Simulation summary

| compound | system | theory | remark | result |
|---|---|---|---|---|
| monoclinic HfO2(-111) hydroxylated to 2.3 OH/nm² at terminal sites and 2.3 OH/nm² at bridging sites | tetrakis(ethylmethylamido)hafnium adsorbed, 1.31 nm² cell, gas at 10 Pa | transition-state theory on optB88-vdW//r²SCAN+rVV10 | not checked against measurements | log10 of the equilibrium fractional coverage by the intact molecule, ignoring reactions (250 °C) -1.3 |
| 0.50 ML O/Mo(110) in the (2×1) phase (3-fold hollow sites) | MoCl5 adsorbed on a full inhibitor layer of (dimethylamino)trimethylsilane (bound by SiMe3(NMe2) → SiC3H9* + C2H6N*; 1.1 per nm²), less one molecule per cell,, 1.82 nm² cell, gas at 10 Pa | transition-state theory on rev-vdW-DF2//r²SCAN+rVV10 | not checked against measurements; with estimated vibrations | log10 of the equilibrium fractional coverage by the intact molecule, ignoring reactions (400 °C) 0.0 |
| bare W(110) | MoCl5 adsorbed on a full inhibitor layer of 1,2-ethanedithiol (bound by ethanedithiol → C2H5S2* + ½ H2; 3.4 per nm²), less one molecule per cell,, 1.48 nm² cell, gas at 10 Pa | transition-state theory on rev-vdW-DF2//r²SCAN+rVV10 | not checked against measurements; the inhibitors move aside, over an unknown barrier; with estimated vibrations | log10 of the equilibrium fractional coverage by the intact molecule, ignoring reactions (400 °C) 0.0 |
| clean Ru(0001) | tricarbonyl(trimethylenemethane)ruthenium adsorbed on a full inhibitor layer of 1-hexene (bound by BuCHCH2 → C6H11* + ½ H2; 4.4 per nm²), less one molecule per cell,, 1.57 nm² cell, gas at 10 Pa | transition-state theory on optB88-vdW//r²SCAN+rVV10 | not checked against measurements; it binds more strongly between the inhibitors; rates may be too high at low temperature; with estimated vibrations | log10 of the equilibrium fractional coverage by the intact molecule, ignoring reactions (250 °C) -3.7 |
| β-Si3N4(0001) surface terminated with 6.0 OH nm⁻² and 6.0 NH nm⁻² | (benzene)(1,3-cyclohexadiene)ruthenium adsorbed, 1.50 nm² cell, gas at 10 Pa | transition-state theory on ωB97M-V//r²SCAN+rVV10 | not checked against measurements; the slab has a lower form | log10 of the equilibrium fractional coverage by the intact molecule, ignoring reactions (250 °C) -6.7 |
| (101) face of α-cristobalite (SiO2) bearing 4.9 single silanol groups per square nanometer | tricarbonyl(trimethylenemethane)ruthenium adsorbed on a full inhibitor layer of (dimethylamino)trimethylsilane (bound by SiMe3(NMe2) + H* → SiC3H9* + C2H7N; 2.5 per nm²), 1.63 nm² cell, gas at 10 Pa | transition-state theory on r²SCAN+rVV10 | not checked against measurements; with estimated vibrations | log10 of the equilibrium fractional coverage by the intact molecule, ignoring reactions (250 °C) -9.9 |
| clean Cu(111) | HfCl4 adsorbed on a full inhibitor layer of butylsilane (bound by SiH3(nBu) → SiC4H11* + ½ H2; 6.1 per nm²), less one molecule per cell,, 1.48 nm² cell, gas at 10 Pa | transition-state theory on optB88-vdW//r²SCAN+rVV10 | not checked against measurements; with estimated vibrations | log10 of the equilibrium fractional coverage by the intact molecule, ignoring reactions (250 °C) -7.2 |
| clean TiN (100) facet | RuO4 adsorbed on a full inhibitor layer of methanesulfonic acid (bound by MeSO3H → CH3SO3* + ½ H2; 5.6 per nm²), 1.78 nm² cell, gas at 10 Pa | transition-state theory on rev-vdW-DF2//r²SCAN+rVV10 | not checked against measurements; its electronic state is in doubt; the adsorbed precursor is ionized, so this holds only at about one per cell; with estimated vibrations | log10 of the equilibrium fractional coverage by the intact molecule, ignoring reactions (250 °C) -6.5 |
| hexagonal-phase La2O3(0001) hydroxylated to 10.0 OH groups/nm² | tricarbonyl(trimethylenemethane)ruthenium adsorbed on a full inhibitor layer of aniline (bound by aniline + OH* → C6H6N* + H2O; 3.3 per nm²), 1.20 nm² cell, gas at 10 Pa | transition-state theory on HSE06-D3(BJ)//r²SCAN+rVV10 | not checked against measurements; the slab has a lower form; the surface has many forms, and lower ones may exist; with estimated vibrations | log10 of the equilibrium fractional coverage by the intact molecule, ignoring reactions (250 °C) -7.4 |
| amorphous Al2O3 with 7.2 OH/nm² | bis(acetylacetonato)dioxomolybdenum adsorbed on a full inhibitor layer of acetic acid (bound by AcOH + OH* → C2H3O2* + H2O; 5.4 per nm²), 1.11 nm² cell, gas at 10 Pa | transition-state theory on HSE06-D3(BJ)//r²SCAN+rVV10 | not checked against measurements; crowded by its periodic images; one patch of a glass that a learned potential made; the reference layer relaxed to a lower form; the slab has a lower form; with estimated vibrations | log10 of the equilibrium fractional coverage by the intact molecule, ignoring reactions (250 °C) -6.0 |
| amorphous MoO3 with 4.1 OH per nm² (a model of molybdenum's native oxide), carrying the product of MoOCl4 → MoOCl3* + Cl* | H2 adsorbed, 1.46 nm² cell, gas at 10 Pa | transition-state theory on ωB97M-V//r²SCAN+rVV10 | not checked against measurements; one patch of a glass that a learned potential made; the precursor's own reaction is doubtful | log10 of the equilibrium fractional coverage by the intact molecule, ignoring reactions (250 °C) -6.6 |